a-InGaZnO4, In atom (with a share of the trapped electrons; neighbours O at 2.09, 2.13 and 2.17 Å; nearest metal Ga at 2.73 Å; 1.41 Å from the defect) at an O vacancy (charge 0; the missing O was bonded to 2 In and 1 Ga; nearest metals In at 1.4 Å, Ga at 1.7 Å, In at 2.2 Å, Ga at 3.7 Å and Ga at 3.7 Å)
functional: HSE06 ΔSCF on r²SCAN geometries
remark: not checked against measurements; a learned potential made the glass
ΔEB(In 3d) with respect to the pristine-film In average: -0.27 eV